Computed values

bare Mo(110), band of the rock of CH3 bonded to three Mo (the lower in wavenumber of 2 such; one mode per cell) at the reacting site after the step Pt(MeCp)Me3 → Pt(MeCp)Me2* + Me*, 1.1 nm² cell by r²SCAN+rVV10 (remark: such values missed their lab check in r2SCAN+rVV10; other bonds also changed, which the equation doesn't show; the product may have lower forms) → harm. freq. 457 cm^-1, harmonic frequency ω of the deuterated analog (D for H) 336 cm^-1
defect complex V_O + 2 H near the heterointerface of an amorphous SiO2 film on amorphous InGaZnO4, d_int = 3.1 Å (in a-InGaZnO4, from interface #2) by DFT-HSE06 (remark: one site in one model; the passivant doesn't stay bonded at the defect) → net spin magnetic moment in charge state +4 0.00 μ_B
Ge-topped Si(001)-2×1 surface, otherwise adsorbate-free, band of the Ge-H stretch of GeH bonded to Ge and two Si (one mode per cell) at the reacting site after the step SiH2* → SiH* + H* (bridging neighbouring atoms of two dimers in one row (Ge and Ge)), lateral cell size 2.4 nm² by rev-vdW-DF2 (remark: not checked against measurements; the product may have lower forms) → IIR per cell (E ⊥ surface) 17 km/mol
*CHCHCCH → *CHCCHC + *H over Ir(100) by r²SCAN+rVV10//rev-vdW-DF2 (remark: the same calculation in rev-vdW-DF2 missed its lab check) → barrier height from the adsorbed reactant to the transition state 0.83 eV
zircon (ZrSiO4), point defect N_{O}, charge +2, spin 1/2, about C1 symmetry, nucleus: Zr with 7 O at 2.02 to 2.45 Å and 1 N at 2.21 Å, 2.21 Å from the atom with the most spin by r²SCAN on HSE06 geometries (remark: a lower, rearranged state exists; the isotropic part lacks core polarization; in a test radical the isotropic part was over 25% off the all-electron value) → b(⁹¹Zr) (axial hf coupling, A∥ = a + 2b) -0.73 MHz
monoclinic HfO2 [P21/c], Sn on Hf's site next to interstitial H, net spin 1 μB at charge -2 and 0 μB at charge -3 by DFT-HSE06 (remark: one charge is never the lowest (negative U); the pair isn't bound at some charges; such barriers missed their lab check, and real ones can be far lower) → height of the crossing point above the initial-state minimum in the configuration coordinate diagram, electron capture at q = -2 0.01 eV, nonradiative electron capture barrier in the Marcus approximation, charge state -2 before capture 0.00 eV
slab of GaP(001)-2×2 with an adlayer of H atoms, reaction Si2H6(g) + H* → SiH3* + SiH4(g) (exchange with a surface group; the molecule's Si atom bonds to the surface group's H atom, and the rest of the molecule stays on the surface) at a surface P atom, single H on every dimer, 1.18 nm² surface cell by r²SCAN+rVV10 (remark: its k-points omit Γ, so the gap may be too wide) → pre-reaction HOMO level of the slab relative to E_vac -5.05 eV, vacuum-referenced LUMO level of the slab prior to the reaction -3.16 eV, ε_HOMO of the product slab relative to the vacuum level after removal of any volatile product -4.86 eV
amorphous indium gallium zinc oxide with an atomic ratio of In:Ga:Zn = 10:1:1, Zn atom (neighbours O at 2.02, 2.05, 2.07, 2.11 and 2.42 Å; H at 1.85 Å; nearest metal Ga at 2.82 Å; 1.85 Å from the defect) at interstitial H (charge -1; as H on metal; nearest metals Zn at 1.9 Å, Ga at 2.0 Å, In at 2.1 Å, In at 3.1 Å and In at 3.1 Å) by DFT-r2SCAN (remark: not checked against measurements; a learned potential made the glass; usually not the lowest form at this charge; without the cell's charged background, about 0.2 eV higher per unit of positive charge; with the core hole its sign may differ) → initial-state Zn 1s core-level shift (CLS) from the mean Zn binding energy in the defect-free film 0.45 eV, initial-state contribution to the Zn 1s binding energy shift, referenced to the same atom with no defect present 0.32 eV
amorphous Ga-Zn oxide (Ga:Zn = 5:1), Ga atom (bonded to 4 O; 3.69 Å from the defect) at interstitial H (charge +1; as a hydroxyl; nearest metals Ga at 2.4 Å, Zn at 2.5 Å, Zn at 2.5 Å, Ga at 2.6 Å and Ga at 2.8 Å) by DFT-r2SCAN (remark: not checked against measurements; a learned potential made the glass; without the cell's charged background, about 0.2 eV higher per unit of positive charge; with the core hole its sign may differ) → initial-state Ga 1s core-level shift (CLS) from the mean Ga binding energy in the defect-free film -0.26 eV, initial-state contribution to the Ga 1s binding energy shift, referenced to the same atom with no defect present 0.05 eV
silicon-rich hydrogenated amorphous silicon nitride (SiN:H) with 13% H (modelled as Si52N56H16), reaction Si-H + HCl → Si-Cl + H2 of one molecule with one Si-H bond, at one 1.48 Å bond picked as typical, with the attacked Si bonded to 1 H, 2 N and 1 Si, and the leaving H to 1 Si by r²SCAN+rVV10 (remark: barely checked against measurements; the glass is a bond-switching model; probably about 0.2 eV too low, to judge by coupled cluster on molecules; the highest of 2 saddles; a higher saddle may lie on the way) → E(TS) − E(free molecule) − E(empty glass) 1.46 eV, reaction barrier measured from the molecule's most stable state beside the bond 1.01 eV
Ge(100)-2×1 surface saturated with H–Ge–Ge–SH dimers, all oriented the same way within a row, W atom (in F5W; bonded to 5 F, and to S of the surface) of the adsorbed product of the step S-H* + WF6 → S-WF5* + HF, adsorption density 0.78 nm⁻² by r²SCAN ΔSCF on r²SCAN+rVV10 geometries (remark: not checked against measurements; the product may have lower forms; less sure, as electrons probably drifted into a level that the hole pulls down; less sure for a transition metal in a compound) → XPS chemical shift of W 4f7/2 vs. W bonded to 6 F in WF6(g) -5.47 eV, W 4f7/2 final-state shift (screening part only) vs. W bonded to 6 F in WF6(g) -3.94 eV
reaction Ni(EtCp)2(g) + Al(CH3)3(g) + 1/2 H2(g) → NiAl(s) + 2 cyclo[C(CHCH3)CHCHCHCH](g) + 3 CH4(g) by ωB97M(2) with measured sublimation enthalpies and rev-vdW-DF2's formation energy of the solid (remark: the same calculation in ωB97M-V missed its lab check) → reaction enthalpy ΔH at T = 298 K -0.55 eV
bare Pt(111), surface Pt atom (bonded to 9 Pt, and to O of the adsorbate; 0.1 Å above the adsorbate-free surface's top heavy atom; one of 3 alike) beside reacted H2O2 (split into 2 × OH (on Pt)), coverage 0.94 per nm² by r²SCAN+rVV10 (remark: other products may be lower) → smallest bond length d(Pt–Pt) 2.71 Å, length of the longest platinum–platinum bond 3.03 Å, substrate–adsorbate bond distance d(Pt–O) 2.07 Å
the reaction CH3CH* → CH3* + CH* on Hf/N-terminated HfN(100) by harmonic transition-state theory on RPBE//rev-vdW-DF2 → log10 k_fwd (s⁻¹) at 200 °C -8.5, log10 k_fwd (s⁻¹) at 300 °C -4.8, log10 k_fwd (s⁻¹) at 400 °C -2.2, log₁₀(k_−1/s⁻¹), reverse step, per site with θ = 1 for each reacting adsorbate, T = 300 °C -3.4
wurtzite BeO [P63mc], B on Be's site, net spin 0 μB at charge +1 and 1 μB at charge 0 by HISS (remark: one charge is never the lowest (negative U); such values missed their lab check) → Franck–Condon relaxation energy in charge state +1 after a vertical transition from charge state 0 3.98 eV
Al(C2H5)3 on Al-terminated RuAl(100) pre-covered with 2.5 EtCp nm⁻², simulation cell of 1.61 nm² in the surface plane by r²SCAN+rVV10//rev-vdW-DF2 (remark: the same calculation in rev-vdW-DF2 missed its lab check on clean surfaces; the clean surface's cell may differ in width; it binds differently on the clean surface) → ΔE_ads relative to the clean surface (positive = weaker adsorption) 1.01 eV
an extra Au atom in amorphous Si3N4, charge +1, Fermi level at mid-gap, mean over cells' lowest sites by r²SCAN+rVV10 on r²SCAN geometries (remark: not checked against measurements; a learned potential made the glass; the guest binds to a flaw of the glass in some cells; the glass settled further in some cells) → formation energy in the Au-rich limit (bulk Au reference) 2.19 eV, solution energy referenced to the isolated Au atom -1.62 eV
clean Ti(0001), ordered monolayer of the thiol C12H26S (R-SH → RS* + ½ H2, R = dodecyl) by rev-vdW-DF2 (remark: not checked against measurements; r2SCAN+rVV10's magnetism here may be an artefact; a small difference, which magnifies errors; at one density or more, without spin, though the layer may be magnetic) → differential reaction energy per molecule from 3.85 to 4.49 molecules/nm² (negative = favorable) -2.9 eV, differential reaction energy per molecule from 4.49 to 5.39 molecules/nm² (negative = favorable) -4.0 eV
amorphous In-Ga oxide (In:Ga = 1:2), O atom (bonded to 3 Ga; 2.84 Å from the defect) at an O vacancy (charge +2; the missing O was bonded to 3 Ga; nearest metals Ga at 1.9 Å, Ga at 2.1 Å, Ga at 2.4 Å, Ga at 3.1 Å and In at 3.3 Å) by DFT-r2SCAN (remark: such values missed their lab check; a learned potential made the glass) → ¹⁷O quadrupolar coupling constant C_Q 6.42 MHz, asymmetry parameter of the nuclear quadrupole interaction 0.09
adsorbed NH3 → adsorbed NH2 + adsorbed H on θ-CuAl2(101) with Al/Cu termination by harmonic transition-state theory on r²SCAN+rVV10//rev-vdW-DF2 (remark: the same calculation in rev-vdW-DF2 missed its lab check on barriers) → log10 k_fwd (s⁻¹) at 200 °C 3.5, log10 k_fwd (s⁻¹) at 300 °C 5.1, log10 k_fwd (s⁻¹) at 400 °C 6.2, log₁₀(k_−1/s⁻¹), reverse step, per site with θ = 1 for each reacting adsorbate, T = 300 °C 0.1, log10 of the reactive sticking probability at 300 °C -2.2
non-crystalline In-Zn oxide of metal composition In:Zn = 2:1, H atom (neighbours In at 1.79 Å (which has 4 O), Zn at 1.81 Å (4 O); nearest O at 2.48 and 2.73 Å) at an O vacancy holding one H (charge +1; as H on metal; the missing O was bonded to 2 In and 1 Zn; nearest metals Zn at 1.8 Å, In at 2.1 Å, In at 2.6 Å, In at 3.7 Å and Zn at 3.8 Å) by DFT-r2SCAN (remark: such values missed their lab check, which had only other elements; a learned potential made the glass; includes a lasting rearrangement of the glass) → ²H NMR quadrupolar coupling parameter C_Q 0.061 MHz, asymmetry parameter of the nuclear quadrupole interaction 0.34
rock-salt magnesium monoxide, B_{Mg}–Sc_{Mg} pair, most stable geometry for each charge state by DFT-r2SCAN (remark: not checked against measurements) → defect relaxation volume in charge state +1 at EF = E_VBM 5.9 Å3, trace of the relaxation volume tensor for q = +1, EF at the CBM 15.7 Å3
cleavage of CH3CH2OH* into CH3CH2O* and H* on the (111) face of rhodium predosed with 2.5 Me-amd per square nanometre, 1.57 nm² cell, Me-amd: N,N'-dimethylacetamidinate by RPBE//rev-vdW-DF2 (remark: it binds differently on the clean surface; the clean surface's cell may differ in width) → ΔETS relative to the clean surface (gas-phase reference for both) 0.36 eV
supported W2 cluster on low-cristobalite SiO2(101) covered with OSiMe3 at 2.4 groups/nm² and OH at 2.4 groups/nm², no chemical reaction with the support by rev-vdW-DF2 (remark: the same calculation in r2SCAN+rVV10 missed its lab check; may include a change of the surface itself; an atom lies within the surface; rests on an intact structure that is metastable against reacting with the surface) → heaped or upright form energy, taken relative to the flat-lying form -0.18 eV
SiHCl3 adsorbed on Si-terminated PtSi(011) (axes b < a < c) precovered with 3.8 CH3 per nm², simulation cell of 1.58 nm² in the surface plane by rev-vdW-DF2 (remark: this method missed its lab check on clean surfaces) → adsorption energy E_ads (negative = bound) -0.48 eV, ΔE_ads relative to the clean surface (positive = weaker adsorption) -0.10 eV
amorphous indium gallium zinc oxide with an atomic ratio of In:Ga:Zn = 1:4:1, Ga atom (neighbours O at 1.79, 1.81 and 1.86 Å; H at 1.71 Å; nearest metal Zn at 3.05 Å; 1.71 Å from the defect) at an O vacancy holding one H (charge +1; as H on metal; the missing O was bonded to 1 In, 1 Ga and 1 Zn; nearest metals Ga at 1.9 Å, In at 2.1 Å, Zn at 2.2 Å, Ga at 3.5 Å and Zn at 3.6 Å) by HSE06 ΔSCF on r²SCAN geometries (remark: not checked against measurements; a learned potential made the glass; without the cell's charged background, about 0.2 eV higher per unit of positive charge) → ΔBE(Ga 2p) relative to the Ga mean in the defect-free film 0.10 eV
the gas-phase dissociative ionization e⁻ + Hf(vinyl)(NMe2)3 → Hf(vinyl)(NMe2)2⁺ + NMe2 + 2 e⁻ by r²SCAN-D4//ωB97X-D3(BJ) (remark: not checked against measurements) → thermochemical threshold at 0 K 9.35 eV
F-doped rutile GeO2 (P42/mnm) with 1.04% of the O sites substituted (7.5×10²⁰ cm⁻³), periodically doped with neutral impurities, r2SCAN cell parameters from before doping, excluding SOC by LAK on r²SCAN geometries (remark: the same calculation in HSE06 missed its lab check) → optical effective mass along the c axis (undoped host, rigid bands, same electron concentration) 0.360 m_e, optical effective mass normal to c of the undoped host at the same electron density in the rigid-band approximation 0.449 m_e
α-gallium sesquioxide, point defect P_{O}, 1E20 defects/cm3 of charge +5, P shifted off its lattice site (interstitial-like, adjacent vacancy), no phonon scattering by carriers, direction-averaged by r²SCAN + T-matrix and Boltzmann transport (remark: this method missed its lab check on dopants that give free carriers; the defect's scattering is probably a little low) → κph at T = 200 K 14.2 W m⁻¹ K⁻¹, κph at T = 400 K 8.15 W m⁻¹ K⁻¹, κph at T = 600 K 5.92 W m⁻¹ K⁻¹
interstitial O near the interface of amorphous Al2O3 on monolayer MoS2, 2.1 Å into the amorphous Al2O3 from interface 1, bonded to 1 Al + 1 O at charge +2, bonded to 2 Al + 1 H at charge -2 by TASK (remark: one site in one model; the defect moves or rebonds away from this site; its depth differs with its charge; the same calculation in HSE06 missed its lab check) → disproportionation energy U_eff for 2 D^q → D^(q+1) + D^(q−1), q = 0 2.16 eV
cubic columbium carbide [#225], N trapped at a vacancy of Nb, 5-fold Nb-coordinated N, matrix C moved away from the lattice positions by r²SCAN+rVV10 on rescaled r²SCAN geometries (remark: not checked against measurements) → interstitial N–vacancy binding energy without zero-point correction (positive = attractive) 3.75 eV, Eb(N–vacancy) for interstitial N (positive = bound, incl. r²SCAN ZPE) 3.80 eV
Au interstitial in hydrogenated amorphous silicon carbonitride (a-SiCN:H, 39 at.% H), net charge +3, mean of per-cell minimum-energy sites by DFT-r2SCAN (remark: the glass is a bond-switching model; charge or spin leaves the guest in some cells) → q_Bader(Au) 0.15 e, N↑ − N↓ 0.5 μ_B